Calculated properties

amorphous InGaZnO$_4$ with a low mass density of 4.75 g cm⁻³, O atom (bonded to 2 In and 1 Ga; 2.71 Å from the defect) at an O vacancy (charge 0; the missing O was bonded to 2 In and 1 Ga; nearest metals In at 1.5 Å, Ga at 1.9 Å, Zn at 3.0 Å, In at 3.1 Å and Ga at 3.4 Å); r2SCAN (remark: such values missed their lab check; a learned potential made the glass; includes a lasting rearrangement of the glass); C_Q(¹⁷O) 3.76 MHz; η$_Q$ 0.43